Calculated properties

When v_N⁰ (next to 2 Al and 2 In) in orthorhombic InAl4N5 (indium aluminum nitride) (space group Imm2) (50-atom cell, from the pure elements) is calculated with DFT (PBEsol), the formation energy E_f is 3.12 eV. We ran N12 on B_i⁰ in tetragonal intermetallic CrPd14Ga (space group P4/mmm) (32-atom cell, from the pure elements) (remark: doubtful: it includes the strain energy of another functional's geometry) and found that its formation energy E_f is -1.38 eV. When a neutral Nb vacancy (next to 12 Fe and 4 Nb) in Nb3Fe7CoAl (space group P3m1) (36-atom cell, from the pure elements) is calculated with hybrid DFT (HSE06) (remark: not the ground state; doubtful: it includes the strain energy of another functional's geometry), the formation energy E_f is 3.12 eV. We ran MACE-MPA-0 (machine-learned potential) on v_Sn⁰ in tetragonal intermetallic Mg4AlSn (space group P4/mmm) (24-atom cell, from the pure elements) and found that its formation energy E_f is 1.77 eV. We ran hybrid DFT (HSE06) on a neutral As vacancy in UAsS (space group P4/nmm) (24-atom cell, from the pure elements) (remark: doubtful: it includes the strain energy of another functional's geometry) and found that its formation energy E_f is 1.45 eV. When a neutral Pd vacancy (next to 2 Al, 6 Au and 5 Pd) in Pd6Au5Al (space group Immm) (24-atom cell, from the pure elements) is calculated with hybrid DFT (HSE06) (remark: doubtful: it includes the strain energy of another functional's geometry), the formation energy E_f is 1.42 eV. When a neutral Cl vacancy in Li2HOCl (space group P4mm) (40-atom cell, from the pure elements) is calculated with HSE06+D3(BJ) (remark: doubtful: it includes the strain energy of another functional's geometry), the formation energy E_f is 5.15 eV. When v_Sc⁰ in monoclinic CaScCuSe3 (calcium scandium copper selenide) (space group P21/m) (24-atom cell, from the pure elements) is calculated with hybrid DFT (HSE06) (remark: doubtful: it includes the strain energy of another functional's geometry), the formation energy E_f is 7.75 eV.